1. LiCdPSe4 in I-4, (100) surface, 15.4 Å film: HISS+SOC ionization energy 6.81 eV
2. trigonal CGe₃Si₄ in P3m1, (11-20) facet, film thickness 9.2 Å: vdW-DF2 ionization energy 5.10 eV
3. B3PAsSb in Cm, (010) surface, 8.5 Å film: HISS+SOC ionization energy 5.97 eV
4. ordered In₂SSe₁.₅Te₀.₅, 2D sheet: HLE16 (remark: doubtful) ionization energy 7.36 eV
5. orthorhombic C₂N₂H₅Cl in Cmc2₁, 2D sheet, 2 monolayers: r2SCAN+D3(BJ) (remark: doubtful) ionization energy 7.56 eV
6. orthorhombic ordered Ga₀.₈Al₀.₂As in Imm2, (100) facet, film thickness 4.0 Å: GGA-PBEsol ionization energy 5.33 eV
7. orthorhombic ferrous selenate in Pmn2₁, (100) facet, film thickness 11.9 Å: r2SCAN meta-GGA (remark: not the ground state) ionization energy 5.64 eV
8. CdZnO2 in Cmc21, (010) surface, 12.6 Å film: r2SCAN meta-GGA ionization energy 5.53 eV
9. monoclinic tungsten tin sulfide (W₄SnS₁₀) in Cm, 2D sheet, layer number N = 1: GAM ionization energy 5.45 eV
10. Ba2CrO3F in P4/nmm, (100) surface, 9.8 Å film: HISS ionization energy 4.11 eV
11. monoclinic tin selenide (Sn₃Se₄) in C2/m, (110) facet, film thickness 7.6 Å: DFT-LDA ionization energy 5.07 eV
12. cubic francium rubidium manganese fluoride (FrRbMnF₆) in F-43m, (110) facet, film thickness 12.5 Å: HSE06 hybrid DFT ionization energy 9.20 eV
13. β-arsenic(III) telluride in R-3m, 2D sheet, layer number N = 1: HSE06+D3 ionization energy 5.05 eV
14. Li3AlGa2O6 in Cm, (010) surface, 4.6 Å film: HSE12 ionization energy 7.53 eV
15. Ba2SrS3 in Immm, (100) surface, 11.0 Å film: r2SCAN+D4 ionization energy 3.94 eV
16. BiMnO3 in Pnma, (100) surface, 8.4 Å film: HISS (remark: doubtful: this k-mesh is coarse for a metal) ionization energy 6.29 eV
17. monoclinic thallium bismuth selenide (Tl₅BiSe₄) in C2/m, (010) facet, film thickness 8.6 Å: optB88-vdW ionization energy 4.65 eV
18. ordered GaP₀.₅As₀.₅, thin film exposing the (010) face, ~14 Å thick ({11-20} of the parent hexagonal lattice): HSE06 hybrid DFT ionization energy 5.27 eV
19. tetragonal cadmium tin zinc telluride (CdSnZn₂Te₄) in I-4, (100) facet, film thickness 13.0 Å: HISS+SOC (remark: doubtful: the cells may differ in a second way, such as a distortion that only some of them made, so their differences needn't come from the stated change) ionization energy 5.50 eV
20. monoclinic magnesium zinc telluride (MgZn₂Te₃) in Cc, (010) facet, film thickness 6.6 Å: r2SCAN meta-GGA ionization energy 5.51 eV
21. In4GaAs2Sb3 in Imm2, (100) surface, 8.9 Å film: GGA-PBEsol ionization energy 4.63 eV
22. cubic calcium fluorotitanate in Fm-3m, (001) facet, film thickness 16.5 Å: HISS ionization energy 11.96 eV
23. rhombohedral potassium uranium fluoride (KUF₆) in R-3, (11-20) facet, film thickness 3.8 Å: HSE06 hybrid DFT ionization energy 8.32 eV
24. orthorhombic ordered GaAs₀.₅Sb₀.₅ in Pmn2₁, (100) facet, film thickness 8.3 Å: HSE06 hybrid DFT ionization energy 5.14 eV
25. monoclinic BrCoTe in C2/m, 2D sheet, 2 monolayers: optPBE-vdW ionization energy 5.23 eV
26. Hg3STe2 in Imm2, (100) surface, 11.2 Å film: vdW-DF-cx ionization energy 5.14 eV
27. trigonal As₂O₆Ra in P-31m, (10-11) facet, film thickness 10.4 Å: rMS-RPBEl ionization energy 6.45 eV
28. tetragonal calcium aluminum selenide (CaAl₂Se₄) in I422, (100) facet, film thickness 7.4 Å: HISS ionization energy 7.21 eV
29. Pb4SnS5 in C2/m, (010) surface, 4.1 Å film: DFT-LDA ionization energy 4.97 eV
30. ScVO3 in Pnma, (001) surface, 10.0 Å film: HSE06 hybrid DFT ionization energy 4.90 eV
31. monoclinic Cd₂PbSeTe₂ in Cm, (010) facet, film thickness 9.0 Å: r2SCAN meta-GGA ionization energy 5.17 eV
32. monoclinic manganese titanium sulfide (Mn₂TiS₄) in C2/m, (010) facet, film thickness 4.9 Å: r2SCAN meta-GGA (remark: doubtful) ionization energy 5.57 eV